crystal & symmetry & method & arithmetic mean of the Voigt and Reuss shear moduli [GPa] & Hill-averaged Young's modulus [GPa] & C11 [GPa] & C12 [GPa] & C13 [GPa] & C33 [GPa] \\
\hline
Cd5SSeTe3 & R3m & Stillinger-Weber (force field) & 24.21 & 62.08 & 81.33 & 31.52 & 28.88 & 86.63 \\
CsAuO & I4/mmm & HSE06 hybrid DFT & 9.33 & 24.78 & 41.88 & 16.23 & 14.74 & 41.72 \\